* ZrTiO4 (space group No. 4), (0 0 1) facet, 15.4 Å thick film: PET-OMat-S (machine-learned potential) surface energy 2.13 J/m²